Calculated properties

the gas-phase reaction SbCl3(CO) → SbCl3 + CO; r2SCAN-D4//PBE0-D3(BJ) (remark: not checked against measurements; a ligand is only loosely held); bond dissociation enthalpy (BDE) at 298 K: 6.9 kJ mol⁻¹
gas-phase reaction Ni(allyl)2 → Ni(allyl) + allyl; PBE0-D3(BJ) (remark: not checked against measurements); bond dissociation enthalpy (BDE) at 298 K: 320.0 kJ mol⁻¹; reaction entropy at 298 K and 1 bar: 202 J/(mol K)
gas-phase reaction Cr(triaz)3 → Cr(triaz)2 + triaz, triaz: 1,3-diisopropyltriazenido; ωB97M(2)//PBE0-D3(BJ) (remark: not checked against measurements); bond dissociation enthalpy (BDE) at 298 K: 305.9 kJ mol⁻¹
gas-phase reaction AlHBr2 → AlHBr + Br; ωB97M(2)//PBE0-D3(BJ) (remark: not checked against measurements); bond dissociation enthalpy (BDE) at 298 K: 422.6 kJ mol⁻¹
the gas-phase reaction CoCl2(PH3) → CoCl2 + PH3; ωB97M(2)//PBE0-D3(BJ) (remark: this method missed its lab check); bond dissociation enthalpy (BDE) at 298 K: 63.2 kJ mol⁻¹
gas-phase reaction SnCl(OiPr)3 → Sn(OiPr)3 + Cl; PBE0-D3(BJ); bond dissociation enthalpy (BDE) at 298 K: 364.3 kJ mol⁻¹; reaction entropy at 298 K and 1 bar: 129 J/(mol K)
gas-phase reaction GeCl3(NEt2) → GeCl3 + NEt2; PBE0-D3(BJ) (remark: not checked against measurements); bond dissociation enthalpy (BDE) at 298 K: 280.5 kJ mol⁻¹; reaction entropy at 298 K and 1 bar: 191 J/(mol K)
gas-phase reaction MgEt2 → MgEt + Et; CCSD(T)//PBE0-D3(BJ) (remark: not checked against measurements); bond dissociation enthalpy (BDE) at 298 K: 234.2 kJ mol⁻¹
gas-phase reaction PbF3 → PbF2 + F; CCSD(T)//PBE0-D3(BJ); bond dissociation enthalpy (BDE) at 298 K: 122.4 kJ mol⁻¹
the gas-phase reaction V(NtBu)(OH)3 → V(NtBu)(OH)2 + OH; r2SCAN-D4//PBE0-D3(BJ) (remark: not checked against measurements); bond dissociation enthalpy (BDE) at 298 K: 416.6 kJ mol⁻¹
gas-phase reaction WOCl4(C2H4) → WOCl4 + C2H4; PBE0-D3(BJ) (remark: this method missed its lab check; a ligand is only loosely held); bond dissociation enthalpy (BDE) at 298 K: 25.3 kJ mol⁻¹; reaction entropy at 298 K and 1 bar: 137 J/(mol K)
gas-phase reaction GeH3Et → GeH2Et + H; r2SCAN-D4//PBE0-D3(BJ); bond dissociation enthalpy (BDE) at 298 K: 343.5 kJ mol⁻¹
gas-phase reaction GeMe3(acac) → GeMe2(acac) + Me, acac: acetylacetonato; r2SCAN-D4//PBE0-D3(BJ); bond dissociation enthalpy (BDE) at 298 K: 211.5 kJ mol⁻¹
gas-phase reaction Mg(iBu)Cl → MgCl + iBu; r2SCAN-D4//PBE0-D3(BJ) (remark: not checked against measurements); bond dissociation enthalpy (BDE) at 298 K: 222.9 kJ mol⁻¹
gas-phase reaction Li(Me-amd) → Li + Me-amd, Me-amd: N,N'-dimethylacetamidinato; r2SCAN-D4//PBE0-D3(BJ) (remark: not checked against measurements); bond dissociation enthalpy (BDE) at 298 K: 345.8 kJ mol⁻¹
gas-phase reaction AlF2Cl → AlFCl + F; ωB97M(2)//PBE0-D3(BJ) (remark: not checked against measurements); bond dissociation enthalpy (BDE) at 298 K: 634.4 kJ mol⁻¹
gas-phase reaction BBr3 → BBr2 + Br; CCSD(T)//PBE0-D3(BJ) (remark: not checked against measurements); bond dissociation enthalpy (BDE) at 298 K: 409.3 kJ mol⁻¹
the gas-phase reaction Cu(hfac)(SMe2) → Cu(hfac) + Me2S, hfac: hexafluoroacetylacetonato; CCSD(T)//PBE0-D3(BJ); bond dissociation enthalpy (BDE) at 298 K: 144.6 kJ mol⁻¹
gas-phase reaction Zn(SiH3)2 → Zn(SiH3) + SiH3; ωB97M-V//PBE0-D3(BJ); bond dissociation enthalpy (BDE) at 298 K: 280.3 kJ mol⁻¹; reaction Gibbs free energy at 298 K and 1 bar: 233 kJ mol⁻¹; reaction Gibbs free energy at 500 K and 1 bar: 198 kJ mol⁻¹; reaction Gibbs free energy at 700 K and 1 bar: 164 kJ mol⁻¹
gas-phase reaction Zr(NMe2)2 → Zr(NMe2) + NMe2; ωB97M(2)//PBE0-D3(BJ) (remark: not checked against measurements; a ground state's spin is unsure); bond dissociation enthalpy (BDE) at 298 K: 378.4 kJ mol⁻¹
the gas-phase reaction RhCp(CO)(SMe2) → RhCp(CO) + Me2S; r2SCAN-D4//PBE0-D3(BJ) (remark: not checked against measurements; the program warned about an electronic state; a ground state's spin is unsure); bond dissociation enthalpy (BDE) at 298 K: 183.0 kJ mol⁻¹
gas-phase reaction Ti(OMe)4(NMe3) → Ti(OMe)4 + NMe3; CCSD(T)//PBE0-D3(BJ) (remark: not checked against measurements); bond dissociation enthalpy (BDE) at 298 K: 75.2 kJ mol⁻¹
gas-phase reaction Ti(SiCl3)(NMe2)3 → Ti(NMe2)3 + SiCl3; ωB97M-V//PBE0-D3(BJ) (remark: not checked against measurements; unsure, as CCSD(T) disagrees); bond dissociation enthalpy (BDE) at 298 K: 280.6 kJ mol⁻¹; reaction Gibbs free energy at 298 K and 1 bar: 223 kJ mol⁻¹; reaction Gibbs free energy at 500 K and 1 bar: 182 kJ mol⁻¹; reaction Gibbs free energy at 700 K and 1 bar: 142 kJ mol⁻¹
gas-phase reaction Fe(acnac)3 → Fe(acnac)2 + acnac, acnac: 4-methylamino-3-penten-2-onato; r2SCAN-D4//PBE0-D3(BJ) (remark: not checked against measurements; the functionals disagree widely; a ground state's spin is unsure); bond dissociation enthalpy (BDE) at 298 K: 220.0 kJ mol⁻¹
the gas-phase reaction CoCl(CO)4 → CoCl(CO)3 + CO; PBE0-D3(BJ) (remark: this method missed its lab check; a ground state's spin is unsure); bond dissociation enthalpy (BDE) at 298 K: 23.8 kJ mol⁻¹; reaction entropy at 298 K and 1 bar: 179 J/(mol K)
the gas-phase reaction Mg(OiPr)2 → Mg(OiPr) + OiPr; ωB97M(2)//PBE0-D3(BJ) (remark: not checked against measurements); bond dissociation enthalpy (BDE) at 298 K: 385.6 kJ mol⁻¹
gas-phase reaction Ga(acnac)3 → Ga(acnac)2 + acnac, acnac: 4-methylamino-3-penten-2-onato; ωB97M(2)//PBE0-D3(BJ) (remark: not checked against measurements; the program warned about an electronic state); bond dissociation enthalpy (BDE) at 298 K: 408.4 kJ mol⁻¹
gas-phase reaction GeCl4(PMe3) → GeCl4 + PMe3; ωB97M-V//PBE0-D3(BJ) (remark: not checked against measurements); bond dissociation enthalpy (BDE) at 298 K: 31.0 kJ mol⁻¹; reaction Gibbs free energy at 298 K and 1 bar: -16 kJ mol⁻¹; reaction Gibbs free energy at 500 K and 1 bar: -50 kJ mol⁻¹; reaction Gibbs free energy at 700 K and 1 bar: -84 kJ mol⁻¹
gas-phase reaction Rh(MeCp)(CO)2 → Rh(MeCp)(CO) + CO; CCSD(T)//PBE0-D3(BJ) (remark: not checked against measurements; a ground state's spin is unsure); bond dissociation enthalpy (BDE) at 298 K: 222.3 kJ mol⁻¹
gas-phase reaction GeF4(OH2) → GeF4 + H2O; PBE0-D3(BJ) (remark: not checked against measurements); bond dissociation enthalpy (BDE) at 298 K: 27.3 kJ mol⁻¹; reaction entropy at 298 K and 1 bar: 117 J/(mol K)
the gas-phase reaction Sc(iPr-fmd)3 → Sc(iPr-fmd)2 + iPr-fmd, iPr-fmd: N,N'-diisopropylformamidinato; ωB97M-V//PBE0-D3(BJ) (remark: not checked against measurements); bond dissociation enthalpy (BDE) at 298 K: 480.9 kJ mol⁻¹; reaction Gibbs free energy at 298 K and 1 bar: 403 kJ mol⁻¹; reaction Gibbs free energy at 500 K and 1 bar: 349 kJ mol⁻¹; reaction Gibbs free energy at 700 K and 1 bar: 296 kJ mol⁻¹
gas-phase reaction Cr(vtms)(CO)5 → Cr(CO)5 + SiMe3(vinyl), vtms: vinyltrimethylsilane; PBE0-D3(BJ) (remark: this method missed its lab check); bond dissociation enthalpy (BDE) at 298 K: 116.2 kJ mol⁻¹; reaction entropy at 298 K and 1 bar: 194 J/(mol K)